First-principles data

| Crystal | Method | Shortest distance across [Å] | Interface dipole [eV] |
|---|---|---|---|
| CoGe2(110)/PdSe(001) stack | r2SCAN+rVV10 | 2.29 | -0.66 |
| WN(0001)/trigonal SiO2(01-11) stack | r2SCAN+rVV10 | 1.96 | 0.74 |
| V8N(100)/monoclinic Ga2O3(100) stack | r2SCAN+rVV10 | 1.85 | 0.55 |
| P63/mmc La(0001) on F-43m GaAs(110) | r2SCAN+rVV10 | 2.94 | -0.98 |